Calculated properties

monoclinic Al4Ca5 (C2/m, monoclinic), point defect Si_Al (next to 1 Al), 1 in 16 | DFT-r2SCAN | substitutional energy: -0.9 eV
trigonal Nb6Mg3O11 (P-3m1, trigonal), point defect Li_Mg (4-fold site), 1 in 9 | DFT-HSE06 (remark: doubtful: it includes the strain energy of another functional's geometry) | substitutional energy: 1.3 eV
orthorhombic Pt2MoSi3 (Pmc21, orthorhombic), point defect Co_Pt (10-fold site), 1 in 8 | SCAN+rVV10 (remark: doubtful: it includes the strain energy of another functional's geometry) | substitutional energy: 0.8 eV
cubic Au4YCa3 (Im-3m, cubic), point defect Na_Ca, 1 in 12 | DFT-PBEsol | substitutional energy: 1.1 eV
monoclinic SnZrS2Se2 (C2/m, monoclinic), point defect Bi_Se (next to 1 Sn and 2 Zr), 1 in 8 | DFT (LDA) (remark: doubtful: it includes the strain energy of another functional's geometry) | substitutional energy: 0.6 eV
antiperovskite SnBa3O (Pm-3m, cubic), point defect Se_O, 1 in 8 | DFT-PBEsol | substitutional energy: 3.1 eV
tetragonal RbCsH2 (P4/mmm, tetragonal), point defect K_Cs, 1 in 8 | DFT-r2SCAN | substitutional energy: 0.1 eV
cubic GaCr4W (F-43m, cubic), point defect Mo_Cr, 1 in 16 | DFT-HSE06 | substitutional energy: -0.4 eV